Calculations on InGaSe₃ in R32, #155 with DFT (PBEsol) yield a formation energy of -0.43 eV/atom.

With DFT (PBEsol), we obtain for LaAuGe in P6₃mc, #186 a formation energy of -0.91 eV/atom.